DFT results

TaMo$_2$Ga (P4/nmm, no. 129) was studied in GGA-PBEsol, where its net moment equals 0.00 μB per atom. Within r2SCAN+U+rVV10, Cu5TaO6 (C2/m) is found to have a net moment of 0.00 μB per atom. MgNiPt$_3$O$_8$ (R$\bar{3}$m, no. 166) was studied in r2SCAN+U, where its net moment equals 0.00 μB per atom. La$_3$Mg$_2$Ag$_4$As$_6$ (P31m, no. 157) was studied in r²SCAN, where its net moment equals 0.00 μB per atom. Within r²SCAN, SrSc34O3N32 (I4/m) is found to have a net moment of 0.00 μB per atom. NaBa$_4$B$_3$N$_6$ (Im$\bar{3}$m, no. 229) was studied in r²SCAN, where its net moment equals 0.00 μB per atom. Li$_2$H$_4$TeO$_6$ (C2/c, no. 15) was studied in r2SCAN+D4, where its net moment equals 0.00 μB per atom. Sc$_2$AuGa (Fm$\bar{3}$m, no. 225) was studied in r²SCAN, where its net moment equals 0.00 μB per atom. Within r²SCAN, MgWO4·H2O (C2/c) is found to have a net moment of 0.00 μB per atom. Within r²SCAN, WN$_2$ (Fd$\bar{3}$m, no. 227) is found to have a net moment of 0.00 μB per atom. Within r²SCAN, LiNi$_2$Ge$_2$ (P$\bar{3}$m1, no. 164) is found to have a net moment of 0.00 μB per atom. Within r2SCANh, Bi$_4$Ti$_3$O$_{12}$ (I$\bar{4}$3d, no. 220) is found to have a net moment of 0.00 μB per atom. Ga$_2$ZrSe$_2$S$_2$ (R3m, no. 160) was studied in r²SCAN, where its net moment equals 0.00 μB per atom. BiScS3 (R3c) was studied in r²SCAN, where its net moment equals 0.00 μB per atom. Ca$_3$MnN$_3$ (Cmcm, no. 63) was studied in r²SCAN, where its net moment equals 0.00 μB per atom. Within HSE, orthorhombic SrTcO$_3$ is found to have a net moment of 0.00 μB per atom.